Computed values

At the DFT (LDA) level, MoCu2 (space group I4/mmm, tetragonal) (on the lattice of NbCu2) shows a density of states within about 0.2 eV of the Fermi level of 0.678 states/eV per atom and a mean Fermi velocity of 4.919 10⁵ m/s. At the r²SCAN+rVV10 level, CuNi2InSb (space group P3m1, trigonal) shows a density of states within about 0.2 eV of the Fermi level of 0.340 states/eV per atom. According to PBEsol+U, AuInGeO4 (space group I-4, tetragonal) has a density of states within about 0.2 eV of the Fermi level of 0.373 states/eV per atom. At the HSE12s level, Y3CoAl3Sn2 (space group P-62m) shows a density of states within about 0.2 eV of the Fermi level of 0.206 states/eV per atom, a shear modulus (Hill average) of 61.94 GPa, a Young's modulus (Hill average) of 149.3 GPa, an elastic constant C11 of 142.5 GPa, an elastic constant C12 of 48.72 GPa and an elastic constant C13 of 52.88 GPa. At the mBEEF level, NbZrTi2N4 (space group Pmm2, orthorhombic) (on the lattice of HfZrTi2N4) shows a density of states within about 0.2 eV of the Fermi level of 0.443 states/eV per atom. At the DFT (LDA) level, Ti2ZrS4Se2 (space group P3m1, trigonal) (+1% biaxial strain in the (0001) plane, other dimensions held) shows a density of states within about 0.2 eV of the Fermi level of 0.252 states/eV per atom, an energy relative to the unstrained cell of 1.728 meV/atom and a mean in-plane stress, positive in tension of 1.585 GPa. According to r²SCAN+SOC, Hf4MoPd (space group P4/mmm, tetragonal) has a density of states within about 0.2 eV of the Fermi level of 1.157 states/eV per atom. At the hybrid DFT (HSE06) level, Y4ZnAl3 (space group P4/mmm, tetragonal) shows a density of states within about 0.2 eV of the Fermi level of 0.353 states/eV per atom.